Calculated properties

a bilayer of α-In2Se3-type Al2Te3 (fourfold side up) on α-In2Se3-type Al2Te3 (fourfold side down) midway between AbBcA BaCcB and AbBcA CbAaC stacking (sites lettered from the bottom, anions in capitals) was studied in rev-vdW-DF2 (remark: not checked against measurements; sensitive to the choice of valence shells), where its stacking energy with respect to AbBcA BaCcB equals 22.01 meV per unit cell and its spacing of the atomic planes bounding the van der Waals gap equals 3.520 angstrom.